At the r²SCAN level, Ti₂V₂CN₃ [Cmmm] (uniaxial strain ∥ [001]: +3.6%) shows a length of lattice vector a of 5.878 Å, a b-axis length of 8.325 Å, a length of lattice vector c of 3.073 Å, a calculated density of 5.558 g/cm^3, an average nearest-neighbor distance ⟨d_NN⟩ of 2.057 Å and a distance from titanium to the closest atom in its first coordination shell of 2.061 Å.